Computed values

At the RPBE on r2SCAN geometries level, Li solute in rhodium monosilicide [Pnma, #62] (chemical-potential range limited by precipitation of the pure elements or by vacancies forming spontaneously, without other compounds as competing phases) (remark: the same calculation in r2SCAN missed its lab check) shows a Q (V_Si mechanism, equilibrium, Rh-rich, from the most stable site) of 1.72 eV and an equilibrium E_a for Si-vacancy-assisted diffusion from the ground-state site, Si-rich of 4.84 eV.
At the r²SCAN level, La solute in tantalum disilicide [P6₂22, #180] (chemical-potential range limited by precipitation of the pure elements or by vacancies forming spontaneously, without other compounds as competing phases) (remark: this method missed its lab check) shows a Q (V_Si mechanism, equilibrium, Ta-rich, from the most stable site) of 1.32 eV and an equilibrium E_a for Si-vacancy-assisted diffusion from the ground-state site, Si-rich of 4.08 eV.
At the PBEsol on r2SCAN geometries level, Ga solute in titanium disilicide [Cmcm, #63] (chemical-potential range limited by precipitation of the pure elements or by vacancies forming spontaneously, without other compounds as competing phases) (remark: the same calculation in r2SCAN missed its lab check) shows a Q (V_Si mechanism, equilibrium, Ti-rich, from the most stable site) of 0.84 eV and an equilibrium E_a for Si-vacancy-assisted diffusion from the ground-state site, Si-rich of 1.85 eV.
At the optB86b-vdW on r2SCAN geometries level, Cu solute in ruthenium monosilicide [Pm3̄m, #221] (chemical-potential range limited by precipitation of the pure elements or by vacancies forming spontaneously, without other compounds as competing phases) (remark: the same calculation in r2SCAN missed its lab check; may not be converged with the cell's size; this route is in doubt) shows a Q (V_Si mechanism, equilibrium, Ru-rich, from the most stable site) of 2.25 eV and an equilibrium E_a for Si-vacancy-assisted diffusion from the ground-state site, Si-rich of 2.86 eV.
At the PBEsol on r2SCAN geometries level, Ag solute in iridium monosilicide [Pnma, #62] (chemical-potential range limited by precipitation of the pure elements or by vacancies forming spontaneously, without other compounds as competing phases) (remark: the same calculation in r2SCAN missed its lab check) shows a Q (V_Si mechanism, equilibrium, Ir-rich, from the most stable site) of 3.52 eV and an equilibrium E_a for Si-vacancy-assisted diffusion from the ground-state site, Si-rich of 7.89 eV.
According to PBEsol on r2SCAN geometries, dissolved In in CoSi2 [Fm-3m] (rich limits set by the pure elements or spontaneous vacancies, ignoring other compounds) (remark: the same calculation in r2SCAN missed its lab check; may not be converged with the cell's size; this route is in doubt) has a Q (V_Si mechanism, equilibrium, Co-rich, from the most stable site) of 2.60 eV and an equilibrium E_a for Si-vacancy-assisted diffusion from the ground-state site, Si-rich of 3.47 eV.